{"compound": "Cu3Ag", "space_group": "P4/nmm, tetragonal", "method": "DFT (r2SCAN)", "relative increase in electrical resistivity with temperature at 300 K [% per K]": 0.36, "ρ(77 K) [μΩ cm]": 0.44, "electrical resistivity ρ at 300 K of a 8 nm wire oriented along the most favourable of the three axes [μΩ cm]": 9.8, "electronic mean free path λ at T = 300 K weighted by contribution to the current [nm]": 32, "Drude momentum relaxation time at 300 K [fs]": 27, "κ_el at 300 K from the Wiedemann–Franz relation [W/(m K)]": 290}
{"compound": "Mg2CdO3", "space_group": "Cc, monoclinic", "method": "DFT (r2SCAN)", "Fröhlich coupling constant α for electrons": 1.11, "electron polaron stabilization energy [meV]": 80, "polaron mass for electrons [m_e]": 0.39, "hole–LO-phonon Fröhlich coupling α_h": 4.66, "binding energy of the hole polaron [meV]": 356, "mean LO phonon frequency ω_LO [meV]": 71}